Computed values

Task: estimate the r²SCAN on r²SCAN+rVV10 geometries result for antimony-doped 2H-MoSe2 (P63/mmc) at a doping level of 6.7×10²⁰ atoms/cm³ (2.08% Se-site substitution) (bulk layered crystal, periodic array of neutral dopants, at the undoped r2SCAN+rVV10 lattice, no spin-orbit coupling) (remark: the same calculation in HSE06 missed its lab check).
Answer: optical effective mass (undoped host with as many holes in rigid bands) 1.00 m_e and unscreened plasma energy (undoped host with as many holes in rigid bands) 0.963 eV

Q: What does HSE06 give for a Ge dangling bond (backed by two Ge and one Si) with added SH near the interface of SiO2 on relaxed Si0.25Ge0.75(001) (0.5 Å into the Si0.25Ge0.75 from interface 2) (remark: one site in one model; the passivant also bonds to other atoms; its rebonding leaves an atom further out short of a bond; its depth differs with its charge; this method missed its lab check)?
A: The isotropic Ge-73 hyperfine coupling of the atom with the most spin (charge state +1) is -142.0 MHz.

Task: estimate the HSE06 on r²SCAN geometries result for Tl-doped diamond (Fd-3m) with [Tl] = 2.8×10²¹ cm⁻³ (1.56 at.% on C sites) (periodic array of neutral dopants, at the undoped r2SCAN lattice, no spin-orbit coupling) (remark: not checked against measurements; the valence band edge is ill-defined).
Answer: computed mean energy of the lowest majority-spin impurity band in the gap (above the valence band edge) 0.44 eV, computed bottom of the lowest majority-spin impurity band in the gap (above the valence band edge) 0.18 eV, computed top of the lowest majority-spin impurity band in the gap (above the valence band edge) 1.22 eV, filling of the lowest majority-spin impurity band in the gap 100 %, share on Tl of the lowest majority-spin impurity band in the gap 27 % and share on Tl's neighbors of the lowest majority-spin impurity band in the gap 38 %

Q: What does r2SCAN give for Zn diffusion along the (21-31) twin boundary in hcp Ru (remark: this method missed its lab check)?
A: The segregation energy from its most stable site in bulk Ru (negative if bound) is -0.62 eV.

Q: What does r²SCAN+rVV10 give for the etch step Br2(g) → Br (on 1 Hf and 1 O) + Br (on 1 Hf) (Br2 breaking its Br-Br bond) on bare amorphous HfO2 surface (1.19 nm² cell) (remark: one patch of a glass that a learned potential made)?
A: The zero-point correction to the activation barrier (from the start of the path) is 0.00 eV, the zero-point correction to the transition-state energy (relative to the separated reactants) is 0.01 eV and the zero-point correction to the reaction energy (from the separated reactants to the product) is 0.02 eV.

Q: What does ωB97X-D3(BJ) give for the transition state of the gas-phase ligand exchange Pt(acac)2 + SiH(CH3)3 → PtH(acac) + Si(CH3)3(OC(CH3)(CHC(CH3)(O))) (singlet path, step 2 of 2; acac: acetylacetonate)?
A: The magnitude of the imaginary frequency is 92 cm-1, the Pt-Si distance (additional bond between the two reactants) is 2.66 Å, the Pt-Si Mayer bond order (additional bond between the two reactants) is 0.46 and the total Hirshfeld charge on the first reactant's atoms is 0.05 e.

Task: estimate the LC-ωPBE-D3(BJ)/SMD//B3LYP-D4 result for the aqueous oxidation of the Ga-As bond of Ga(OH)2(H2O)-AsH2 (a cluster model of GaAs) by H2O2 (1 further explicit water, etchant at 1 mol/L, multistep oxidation) (remark: this method missed its lab check; includes the metal's uptake of water; the metal may hold too few waters).
Answer: Gibbs energy of the first transition state relative to the separated reactants (Ga-O forms and Ga-O breaks, 25 °C) 45.0 kJ/mol, Gibbs energy of the first intermediate relative to the separated reactants (with the bond whole and a new group other than water on the metal, 25 °C) 29.2 kJ/mol, Gibbs energy of the second transition state relative to the separated reactants (3 H transfers, 25 °C) 74.5 kJ/mol, Gibbs energy of the second intermediate relative to the separated reactants (with the bond whole and a new group other than water on the metal, 25 °C) 27.2 kJ/mol and Gibbs energy of the third transition state relative to the separated reactants (As-O forms, Ga-As breaks, O-O breaks and H transfer, 25 °C) 132.9 kJ/mol

Q: What does r2SCAN give for Y on Zr's site next to interstitial H in HfZrO4 (Pc) (an ordered alloy, in its lowest form at each charge) (remark: not checked against measurements)?
A: The lowest principal value of the elastic dipole (positive if it expands the crystal) (charge 0) is 6.4 eV, the middle principal value of the elastic dipole (positive if it expands the crystal) (charge 0) is 11.1 eV and the highest principal value of the elastic dipole (positive if it expands the crystal) (charge 0) is 12.5 eV.

Task: estimate the PBEsol result for the band of the antisymmetric C-H stretch of CH3 bonded to C (4 modes per cell) at the reacting site after the step Ru(dmbd)(CO)3 → Ru(dmbd)(CO)2* + CO (dmbd = 2,3-dimethylbutadiene) on β-Si3N4(0001) with 6.0 NH2 and 6.0 NH per nm² (1.5 nm² cell) (remark: the product may have lower forms).
Answer: mean length of the stretching bonds 1.103 Å

Task: estimate the r²SCAN-D4/SMD//B3LYP-D4 result for the aqueous cleavage of the Si-N bond of Si(OSiH3)2(NH2)-NHSiH3 (a cluster model of silicon oxynitride) by H3PO4 with H3O⁺ (3 further explicit waters, etchant at 1 mol/L, its parts already together, associative path) (remark: this method missed its lab check).
Answer: Gibbs energy of the product complex relative to the separated reactants (25 °C) -54.9 kJ/mol

Task: estimate the PBEsol ΔSCF on r²SCAN geometries result for a defect pair of a hafnium dopant on an yttrium site and an oxygen interstitial (Hf_Y–O_i) in cubic yttrium sesquioxide (charge -1, on the Y site with 6 O at 2.25 to 2.33 Å, atom: Hf with 7 O at 2.06 to 2.45 Å, part of the defect) (remark: such values missed their lab check, which had only other elements; the frozen core may make Hf's shifts 10 to 20% too large).
Answer: core-level Hf 4f binding-energy shift (relative to Hf on Y's site at charge +1) -0.55 eV

Task: estimate the HSE06 result for a defect pair of a gallium dopant on a magnesium site and a gallium dopant on a magnesium site (GaMg–GaMg) in magnesium monoxide (Fm-3m) (charge +1, spin 1/2, about C2v symmetry, nucleus: O with 2 Ga at 2.03 to 2.27 Å and 4 Mg at 2.05 to 2.21 Å, 2.27 Å from the atom with the most spin, mean of 2 alike) (remark: this charge is never the stable one).
Answer: isotropic ¹⁷O hyperfine coupling a -143 MHz, axial ¹⁷O hyperfine coupling b (A∥ = a + 2b) -10.5 MHz, quadrupole coupling eQVzz/h of ¹⁷O -2.36 MHz, field-gradient asymmetry η 0.34, net spin on the atom (in its Voronoi cell) 0.079 electrons and net s spin on the atom (in its PAW sphere) 0.015 electrons

Task: estimate the r²SCAN+rVV10 result for the etch step HBr(g) → Br (on 1 Ga) + H (on 1 P) (HBr splitting its H-Br bond, starting over Ga and P) on unpassivated GaP(110) surface (1.25 nm² cell) (remark: not checked against measurements).
Answer: adsorption energy before reaction (negative if bound) -0.43 eV, reaction energy (from the separated reactants to the product) -1.55 eV and energy of the same dissociation (from the separated reactants to its lowest product found, which may be bonded otherwise than in the equation) -1.74 eV

Task: estimate the HSE06 result for In on Hf's site near the interface of amorphous HfO2 on amorphous InGa3Zn2O8 (1.8 Å into the amorphous HfO2 from interface 1, at a site bonded to 6 O) (remark: one site in one model).
Answer: net spin moment (charge state 0) 1 μB, length of the In atom's shortest bond, to O (charge state 0) 2.084 Å, intrinsic atomic orbital (IAO) charge of the In atom (charge state 0) 1.18 e and largest Hirshfeld spin of one atom, on O (charge state 0) 0.48 μB

Task: estimate the rev-vdW-DF2 result for F absorbed interstitially just under the (111) surface of Pd (1.7 F atoms/nm², most stable site 2.15 to 4.3 Å deep) (remark: a host atom moved far off its site).
Answer: largest displacement of a host atom 1.46 Å and strain energy of the host lattice 2.32 eV

Q: What does r²SCAN on HSE06 geometries give for S on O's site in wurtzite ZnO (P63mc) (charge +1, spin 1/2, about C1 symmetry, nucleus: O with 4 Zn at 1.94 to 1.99 Å, 3.28 Å from the atom with the most spin) (remark: this charge is never the stable one; not fully relaxed; probably depends on the cell's size; sensitive to the k-mesh; in a test radical the isotropic part was over 25% off the all-electron value)?
A: The isotropic ¹⁷O hyperfine coupling a is -2.69 MHz and the axial ¹⁷O hyperfine coupling b (A∥ = a + 2b) is -3.62 MHz.